Computed values

Within r2SCAN+U, CaV2O6 (space group C2/c) is found to have a shear modulus of 17 GPa and a Young's modulus of 43 GPa.

The (110) facet of Zn2Pt3Ba (space group Cmmm) was studied in r2SCAN+rVV10, where its work function equals 2.65 eV.

Ge3Te2Se (space group P3m1) was studied in r2SCAN+rVV10, where its shear modulus equals 28 GPa and its Young's modulus equals 67 GPa.

Within r2SCANh, Ta2Hg2O7 (space group Fd-3m) is found to have a net magnetic moment of 0.00 μB per atom.

CuPd4O5 (space group C2/c) (temperature: 300) was studied in r2SCAN+U (remark: without scattering by spins), where its lattice thermal conductivity in its best direction at 300 K by the Boltzmann equation in r2SCAN+U equals 57.64 W/(m K), its mean lattice thermal conductivity with one isotope of each element at 300 K by the Boltzmann equation in r2SCAN+U equals 58.69 W/(m K), its lattice thermal conductivity along a at 300 K by the Boltzmann equation in r2SCAN+U equals 49.95 W/(m K), its lattice thermal conductivity along b at 300 K by the Boltzmann equation in r2SCAN+U equals 54.93 W/(m K) and its lattice thermal conductivity along c at 300 K by the Boltzmann equation in r2SCAN+U equals 57.48 W/(m K).

Ga3NaSe5 (space group P21/c) was studied in r2SCAN+rVV10, where its formation energy equals -0.80 eV per atom.

The (311) surface of TlTe (space group Fm-3m) was studied in r2SCAN+rVV10, where its surface energy equals 0.43 J/m².

SnHgCs2Se2S2 (space group C2/c) was studied in r2SCAN, where its net magnetic moment equals 0.00 μB per atom.

ZnAg2SiO4 (space group P21) was studied in r2SCAN, without spin-orbit coupling, over all directions, where its mean electron effective mass equals 0.40 electron masses.

silver aluminum ditelluride (space group P-4m2) was studied in r2SCAN+rVV10, where its net magnetic moment equals 0.00 μB per atom.

LaO3 (space group C2/m) was studied in r2SCAN+rVV10 (remark: without LO-TO splitting), where its highest zone-center phonon frequency equals 1231 cm⁻¹.

Within PBEsol, Ti4GeB4N (space group R-3m) is found to have a net magnetic moment of 0.00 μB per atom.

Ni15Ca2Sb2 (space group R-3m) was studied in r2SCAN, where its volume equals 13.3 Å³ per atom.

Within r2SCAN, vanadium(IV) carbide (space group P63/mmc) is found to have a net magnetic moment of 0.00 μB per atom.

Within r2SCAN, D022 titanium trialuminide is found to have a shear modulus of 97 GPa and a Young's modulus of 228 GPa. In experiments on it, the shear modulus is 93 GPa (tI8, polycrystal, average of single-crystal constants) and the Young's modulus is 215 GPa.

The (001) facet of InY3N3 (space group P4/mmm) was studied in r2SCAN, where its surface energy equals 0.39 J/m².